First-principles data

With r²SCAN+rVV10, we obtain for tetragonal SrMoO4(001) deposited on trigonal Rb2PtC2(10-10) a work of separation per unit area of 0.252 J/m2, a shortest nearest-neighbor distance across the interface of 3.01 angstrom and an interfacial dipole energy of 1.25 eV.